Simulation summary

HSE06 gives Sc_Al-O_N in AlN (charge 0, spin 1/2, about C1 symmetry, nucleus: Sc with 3 N at 2.02 to 2.13 Å and 1 O at 2.14 Å, part of the defect and with the most spin) (remark: not checked against measurements) a quadrupole coupling eQVzz/h of ⁴⁵Sc of 22.9 MHz and a field-gradient asymmetry η of 0.53.

DD-PBE0 on HSE06 geometries gives Si_Hf-Si_Hf in zircon-type HfSiO4 (charge +2, spin 1, about C1 symmetry, nucleus: Si with 4 O at 1.60 to 1.70 Å, 1.7 Å from the atom with the most spin) (remark: the isotropic part lacks core polarization) an isotropic ²⁹Si hyperfine coupling a of 16.5 MHz and an axial ²⁹Si hyperfine coupling b (A∥ = a + 2b) of -0.46 MHz.

r2SCAN with semicore states predicts that a Zn atom (bonded to 4 O at 1.95 to 2.00 Å) in a-InZnO (In:Zn = 1:5) (sample 5, generated by quenching, no defect introduced) (remark: such values missed their lab check; a learned potential made the glass) has a quadrupole coupling C_Q of ⁶⁷Zn of 15.7 MHz.

HSE06 gives a defect pair of vanadium replacing Si and Cl replacing C in 4H-SiC (4H polytype, charge -1, spin 3/2, on the hexagonal site of C and the hexagonal site of Si, about Cs symmetry, nucleus: Cl with 2 Si at 2.19 to 2.20 Å and 1 V at 2.34 Å, part of the defect, 2.34 Å from the atom with the most spin) (remark: the isotropic part lacks core polarization; in a test radical the isotropic part was over 25% off the all-electron value) a principal ³⁵Cl hyperfine value (smallest in size) of 5.88 MHz, a principal ³⁵Cl hyperfine value (middle in size) of 6.16 MHz and a principal ³⁵Cl hyperfine value (largest in size) of 7.67 MHz.

CCSD(T)//ωB97X-D3(BJ) gives the protolytic elimination of HF from IrHF5 + H2 to form IrH2F4 in the gas phase (remark: the same calculation in ωB97M-V missed its lab check on activation energies; one step's saddle wasn't found in DFT; a far lower saddle may exist; strong spin-orbit coupling is left out; its basis overbinds saddles with such heavy atoms, so the barrier is probably too low) a transition-state enthalpy at 298 K (relative to the separated reactants, doublet path, step 1 of 2) of 172.9 kJ/mol.

r2SCAN+rVV10 with HSE06 band edges gives a N_i center in orthorhombic Sb2Se3 (space group Pnma) (at the chemical-potential limit giving the lowest formation energy, Δμ(N) = -1.03 eV (elemental reference)) (remark: a lower state may be missing; not checked against measurements) a formation energy with Fermi level at valence band top (charge +3) of 2.20 eV, a formation energy with Fermi level at valence band top (charge +2) of 2.67 eV, a formation energy with Fermi level at valence band top (charge +1) of 3.08 eV, a formation energy with Fermi level at valence band top (charge 0) of 3.50 eV, a formation energy with Fermi level at valence band top (charge -1) of 3.67 eV and a formation energy with Fermi level at valence band top (charge -2) of 5.29 eV.

ωB97M-V/SMD//B3LYP-D4 predicts that the fourth intermediate in the aqueous cleavage of the Si-N bond of Si(NH2)2(OH)-NH2 (a cluster model of silicon nitride) by HF with H3PO4 (3 further explicit waters, etchant at 1 mol/L, its parts already together, associative path; at this point: adduct) has a Si-N Wiberg bond order (bond to the leaving group) of 0.51, an intrinsic atomic orbital charge on the central Si of 1.89 e, an intrinsic atomic orbital charge on the leaving N of -0.79 e and a Si-F Wiberg bond order (new bond) of 0.61.

HSE06 predicts that Va_O-Sc_Mg in MgO (charge 0, spin 1/2, about C2v symmetry, nucleus: Mg with 5 O at 2.10 to 2.12 Å, 4.08 Å from the atom with the most spin) (remark: the isotropic part lacks core polarization) has a principal ²⁵Mg hyperfine value (smallest in size) of 6.36 MHz, a principal ²⁵Mg hyperfine value (middle in size) of 6.46 MHz and a principal ²⁵Mg hyperfine value (largest in size) of 7.22 MHz.

r2SCAN on r2SCAN+rVV10 geometries predicts that a surface O atom (bonded to 2 Zr, and to Ta of the adsorbate; 0.1 Å above the adsorbate-free surface's top heavy atom) beside reacted Ta(NtBu)(NEt2)3 (split into C12H29N3Ta (on O and Zr) and C4H10N (on Zr)) on clean m-ZrO2(-111) (coverage = 0.56/nm2) (remark: other products may be lower) has a Bader charge of O (ground state) of -1.24 e and a Bader charge of O (with the core hole, counting its charge) of -0.77 e.

transition-state theory with Eckart tunneling on PW6B95-D3(BJ)//ωB97X-D3(BJ) gives the gas-phase protolysis Hf(CH3O)3I + HI → Hf(CH3O)2I2 + CH3OH (remark: the same calculation in ωB97M-V missed its lab check on rates) a log10 of the rate constant in cm³ molecule⁻¹ s⁻¹ (100 °C, high-pressure limit) of -14.3, a log10 of the rate constant in cm³ molecule⁻¹ s⁻¹ (200 °C, high-pressure limit) of -14.2, a log10 of the rate constant in cm³ molecule⁻¹ s⁻¹ (300 °C, high-pressure limit) of -14.1 and a log10 of the rate constant in cm³ molecule⁻¹ s⁻¹ (400 °C, high-pressure limit) of -14.0.

harmonic transition-state theory on r2SCAN+rVV10//rev-vdW-DF2 gives the reaction Ni(CH2CHCH2)(Cp)* → Ni(CH2CHCH)(Cp)* + H* on Si-terminated NiSi2(111) precovered with 5.2 I per nm² (slab area 1.15 × 10⁻¹⁴ cm² per cell) (remark: the same calculation in rev-vdW-DF2 missed its lab check on clean surfaces' barriers; the barrier may be too high, as the path starts above the reactants' lowest state; the barrier may be too low, as DFT didn't follow the whole path; any barrier to entering the layer is left out; may be too fast, as any rise to the separated fragments isn't counted) a log10 of the reaction probability per collision from the gas (300 °C, if the layer doesn't block it) of -2.0.

PBEsol predicts that the band of the wag of CH2 bonded to C and N (mixed with the umbrella of CH3 bonded to C; 4 modes per cell) at the reacting site after the step Hf(NEtMe)4 → Hf(NEtMe)3* + NEtMe* on unpassivated Ge(100) reconstructed into asymmetric dimers with p(2×2) periodicity (computational cell 1.3 nm² in area) (remark: not checked against measurements; another conformer than in r2SCAN+rVV10; the product may have lower forms) has an infrared intensity (per cell, field normal to the surface) of 9.5 km/mol.

PBEsol ΔSCF on r2SCAN+rVV10 geometries gives a C atom (bonded to 3 H and N; one of 6 alike) of intact adsorbed As(NMe2)3 on clean (111) surface of copper (coverage = 1.14/nm2) (remark: its lab check passed, but had no case like this; the hole is probably overscreened in this small cell) a core-level C 1s binding energy (from the Fermi level, calibrated to one measured line) of 285.65 eV.

r²SCAN predicts that missing O atom with 2 H atoms added, near the boundary of amorphous HfO2 on amorphous InGa3Zn2O8 (in the amorphous InGa3Zn2O8, 0.7 Å away from interface 1) (remark: one site in one model; a nearby site is lower; a lower state of another sort isn't counted; a lower structure may be missing; the passivant doesn't stay bonded at the defect; includes a wider rearrangement of the stack; not checked against measurements) has a binding energy (positive if bound) relative to 2 free H atoms (Fermi level at the VBM of amorphous InGa3Zn2O8) of 8.93 eV, a binding energy (positive if bound) relative to 2 free H atoms (Fermi level at mid-gap of amorphous InGa3Zn2O8) of 7.22 eV and a binding energy (positive if bound) relative to 2 free H atoms (Fermi level at the CBM of amorphous InGa3Zn2O8) of 5.51 eV.

r²SCAN predicts that an O atom (bonded to 4 In; 3.31 Å from the defect) at interstitial H (charge -1; as a hydroxyl; nearest metals Ga at 2.4 Å, In at 2.5 Å, In at 2.6 Å, In at 2.6 Å and In at 2.9 Å) in a-InGaO (In:Ga = 2:1) (remark: not checked against measurements; a learned potential made the glass; it may ionize in a larger cell; metals trap two of the electrons, and in HSE06 such forms are almost never as stable as charge +1; without the cell's charged background, about 0.2 eV higher per unit of positive charge; with the core hole its sign may differ) has an initial-state O 1s binding-energy shift (relative to its element's mean in the defect-free film) of 0.11 eV and an initial-state O 1s binding-energy shift (relative to the same atom without the defect) of 0.09 eV.

ωB97X-D3(BJ) gives the transition state of the gas-phase abstraction Ti(N(CH3)2)2Cl2 + O → Ti(CH3NCH2)(N(CH3)2)Cl2 + OH (reaction in the triplet state) a magnitude of the imaginary frequency of 1928 cm-1, a Ti-O distance (additional bond between the two reactants) of 1.69 Å, a Ti-O Mayer bond order (additional bond between the two reactants) of 1.68, a total Hirshfeld charge on the first reactant's atoms of 0.35 e and a net spin population on the first reactant's atoms of 1.99.

CCSD(T)//ωB97X-D3(BJ) gives dissociative electron attachment to gas-phase TaFCl4 yielding Cl⁻ and TaFCl3 (remark: not checked against measurements) a thermochemical threshold energy at 0 K of 0.30 eV.

PBEsol on HSE06 geometries gives S on O's site next to W on Hf's site in monoclinic HfO2 (space group P21/c) (charge 0, spin 1, on the O site with 3 Hf at a mean 2.08 Å, about C1 symmetry) a net spin on all the Hf atoms of 0.14 electrons, a net spin on all the O atoms of 0.46 electrons, a net spin on all the S atoms of 0.08 electrons and a net spin on all the W atoms of 1.33 electrons.

RPBE on rescaled r2SCAN geometries predicts that one additional O atom incorporated in an amorphous W39Si23N38 matrix (in one cell, at the highest saddle of the easiest endless path, with nearby atoms Si 1.70, Si 1.76, Si 1.83, W 2.42 Å away, without zero-point energy) (remark: not checked against measurements; a cell of the glass isn't fully settled; the settled glass's own saddles weren't calculated, which makes the barrier unsure; a lower path may have been missed; for H in metallic glasses such barriers are mostly above the measured ones; a learned potential made the glass) has an activation energy of permeation (per atom, from triplet O2 gas) of 0.25 eV.

r2SCAN+rVV10//rev-vdW-DF2 gives H loss from SiH3N(CH3)2* to give SiH2N(CH3)2* and H* on the Si-terminated (111) facet of CoSi2 already carrying 9.0 Cl adatoms per nm² (slab area 1.12 × 10⁻¹⁴ cm² per cell) (remark: the same calculation in rev-vdW-DF2 missed its lab check on clean surfaces' barriers; the surface itself rearranges; the layer rearranges into a higher form than its reference, and a lower one may exist; may include a further rebuilding of the surface) an activation barrier from the adsorbed reactant of 1.56 eV and an energy of the transition state relative to the gas-phase reactant of 1.14 eV.

rev-vdW-DF2//r2SCAN+rVV10 gives the Ru(10-10) surface carrying 2.2 adsorbed hydrogen atoms per nm², with no termination before adsorption (periodic surface cell, 0.92 nm² in area) (remark: its electronic state is in doubt; r2SCAN+rVV10 missed its lab check on level shifts; r2SCAN+rVV10's magnetism here may be an artefact) a work function of 5.21 eV and a change in work function from the unmodified surface of 0.20 eV.

r2SCAN+rVV10 predicts that a gain peak (mostly the scissor of BH2 bonded to Si and Sn) in the infrared difference spectrum (after less before, reacting groups only, field normal to the surface, 20 cm-1 line width) of the step BH3(g) → BH2* + H* (at the two atoms of one dimer (bare Si and bare Sn)) on clean Si(001)-2×1 (2.4 nm² cell) (remark: not checked against measurements; the product may have lower forms) has an infrared intensity gained (per cell, as that of one line of the same height) of 10 km/mol.

r2SCAN with semicore states predicts that an O atom (bonded to 3 In and 1 Zn at 1.99 to 2.47 Å) in a-InZnO (In:Zn = 1:2) (sample 3, generated by quenching, no defect introduced) (remark: such values missed their lab check; a learned potential made the glass) has a quadrupole coupling C_Q of ¹⁷O of 1.03 MHz.

HSE06 gives a Sc_Sn center in rutile SnO2 (charge 0, spin 1/2, about Cs symmetry, nucleus: O with 2 Sn at 2.16 to 2.18 Å and 1 Sc at 2.26 Å, with the most spin) a principal ¹⁷O hyperfine value (smallest in size) of 77.6 MHz, a principal ¹⁷O hyperfine value (middle in size) of 80.2 MHz, a principal ¹⁷O hyperfine value (largest in size) of -309 MHz and a core-polarization part of the isotropic ¹⁷O hyperfine coupling of 111 MHz.